- MnSiO₃ (manganese(II) metasilicate) (C2/c, #15): r²SCAN+U G 46.4 GPa, Young's modulus (Y) 119 GPa, Poisson's ratio 0.29, D_calc 3.75 g/cm³, modulus of hydrostatic compression 80.6 GPa, universal elastic anisotropy (AU) 1.5; vs experiment: bulk modulus 88 GPa (clinopyroxene HP-C2/c, high-pressure phase); MnSiO3 (rhodonite, P-1): density 3.6 g/cm³
- TiCuB (titanium copper boride) (Cmcm, #63): r²SCAN G 139 GPa, Young's modulus (Y) 337 GPa, Poisson's ratio 0.21, D_calc 6.27 g/cm³, modulus of hydrostatic compression 193 GPa, universal elastic anisotropy (AU) 0.38